Crystal	Symmetry	Case	Theory	Remark	Result
AgIn<sub>2</sub>PSe<sub>2</sub>	No. 119	point defect Vac<sub>In</sub>, growth conditions giving the lowest defect formation energy	r2SCAN+rVV10 with HSE06 band edges	further charges may be stable	formation energy E<sub>f</sub> of the defect with charge +1 for a Fermi level at the top of the valence band 2.71 eV; formation energy E<sub>f</sub> of the defect with charge -1 for a Fermi level at the top of the valence band 3.50 eV; formation energy E<sub>f</sub> of the defect with charge -2 for a Fermi level at the top of the valence band 4.13 eV; formation energy E<sub>f</sub> of the defect with charge -3 for a Fermi level at the top of the valence band 5.11 eV
Cl<sub>3</sub>CsSc(11-20)	No. 194	top layer a half-occupied layer of Cl, then CsScCl	r2SCAN+rVV10	-	surface formation energy 0.26 J/m2
double perovskite NiO<sub>6</sub>Sr<sub>2</sub>Te(20-1)	No. 12	top layer a half-occupied layer of Ni, then SrO<sub>2</sub>	r2SCAN+U	-	outward relaxation of surface Ni atoms relative to the slab center -0.58 Å
Ba<sub>4</sub>Cl<sub>2</sub>Ge<sub>3</sub>S<sub>9</sub>(10-10)	No. 173	top layer S (out of BaS), then a half-occupied layer of Cl, Ba (out of BaS) and S, from the bulk band edges	HSE06 hybrid DFT	-	ionization energy 7.30 eV